First-principles data

| Crystal | Symmetry | Case | Functional | Remark | Change in the rigid work of separation per Pt atom (from the pure crystal's) [eV] | Peak traction (in rigid separation, estimated at r2SCAN's peak opening) [GPa] | Relative change in the peak traction (from the pure crystal's, estimated at r2SCAN's peak opening) [%] |
|---|---|---|---|---|---|---|---|
| aluminum (Al) | Fm-3m | cleavage along a (111) plane doped with Pt at Al sites, Pt coverage 3.63 atoms nm⁻² or 1 per 4 primitive 1×1 cells, no net cell charge, cleavage through a 2.30 Å interlayer gap | RPBE on rescaled r2SCAN geometries | not checked against measurements | 0.17 | 12.1 | 12.0 |